Computed values

HSE06 on r2SCAN geometries predicts that an O atom (bonded to 1 In, 1 Ga and 2 Zn; 3.94 Å from the defect) at interstitial H (charge -1; as H on metal; nearest metals Zn at 1.6 Å, Zn at 1.7 Å, Ga at 2.7 Å, Zn at 3.1 Å and In at 3.1 Å) in InGaZnO$_{4}$ (amorphous, low density, 5.24 g/cm³) (remark: such values missed their lab check; a learned potential made the glass; usually not the lowest form at this charge) has an oxygen-17 quadrupolar coupling C_Q of 2.44 MHz.